First-principles data

* second transition state in the aqueous cleavage of the B-N bond of B(NH2)2-NHB(NH2)2 (a cluster model of boron nitride) by H3PO4, 3 further explicit waters, etchant at 1 mol/L, associative path; at this point: H transfer: B3LYP-D4/C-PCM B–N distance to the leaving group 1.535 Å, magnitude of the imaginary wavenumber 960 1/cm